According to DFT (r2SCAN), the Ru-Rh compound Ru5Rh (space group C2/m) (+2.4% biaxial strain in the (001) plane) has a maximum first-shell Rh–neighbour separation r_max of 2.766 angstrom and a (001) out-of-plane strain of -1.757 %.
At the DFT (r2SCAN) level, Sc4Sb3Se (space group Cmmm) shows a mean atomic volume of 24.3 Å^3/atom.